Simulation summary

When unstrained NbCo2Al (Fm-3m) is measured, the saturation moment per atom is 0.338 μB (at 4.2 or 5 K). According to DFT-LDA, Heusler NbCo2Al (Fm-3m) ([001]–[110] shear strain: +4.5%) has a magnetic moment per atom of 0.42 μ_B/atom. According to M05, InAl2P3 (Imm2) ((001) in-plane biaxial strain of +2.4%, no out-of-plane cell relaxation) has a calculated minimum vertical band gap of 3.382 eV. At the HISS level, Pb2CaMoO6 (C2/m) shows a calculated minimum vertical band gap of 3.377 eV, a hole effective mass (harmonic mean over directions) of 0.651 m0, a G_VRH of 43.82 GPa, a modulus of elasticity (Hill average) of 115.0 GPa, a Poisson's ratio (Voigt–Reuss–Hill average) of 0.313 and a longitudinal wave speed cL in a polycrystal of 4.581 km s⁻¹. Measurements on Sc2S3 (Fddd) find a band gap of 2.78 eV. According to optPBE-vdW, Sc2S3 (P-3m1) has a calculated energy band gap of 1.67 eV. At the r2SCAN meta-GGA level, PtFe2 (Fm-3m) shows a cell volume per atom of 16.7 Å^3/atom. At the PET-MAD-S 1.6+D3(BJ) (machine-learned potential) level, HfZrSnS6 (Cm) (+1% biaxial strain in the (001) plane) shows a lowest q = 0 optical phonon frequency ν_opt (minus sign if imaginary) of 49.61 cm-1. At the DFT (PBEsol) level, CaAlSiN3 (P21) shows a lowest q = 0 optical phonon frequency ν_opt (minus sign if imaginary) of 178.0 cm-1, an average high-frequency dielectric constant of 4.771 and a directionally averaged long-wavelength refractive index of 2.184. At the PET-OMat-S (machine-learned potential) level, CdZn2S2Se (Imm2) shows a cell volume per atom of 23.2 Å^3/atom.